* AgNb<sub>2</sub>F<sub>12</sub>, O<sub>F</sub> (site 3 of 6) in a sheet, 1 in every 24 substituted: DFT-r2SCAN substitution energy E<sub>sub</sub> 3.0 eV